formula  space group  system  functional  remark  maximum zone-center phonon frequency (no LO-TO splitting) [cm^-1]
laitakarite (Bi$_4$Se$_3$)  -  (0001) plane strained biaxially by +3%  GFN1-xTB (tight binding)  without LO-TO splitting  182
monoclinic ordered Ca$_2$AuAs$_{0.5}$P$_{0.5}$  P2/m  -  r²SCAN  without LO-TO splitting  265